DFT results

Formula  System  Theory  Remark  Vertical distance above the highest heavy atom of the adsorbate-free surface [Å]
HfO2(001) (monoclinic, hydroxylated, bridging OH at 7.6 nm⁻²)  Cl atom (in Cl5Si2; bonded to Si; Cl-Si 2.04 Å; one of 2 alike) of the adsorbed product of the step O-H* + Si2Cl6 → O-Si(SiCl3)Cl2* + HCl (SiCl3 = trichlorosilyl), surface coverage 0.95 nm⁻²  r2SCAN+rVV10  the product may have lower forms  4.2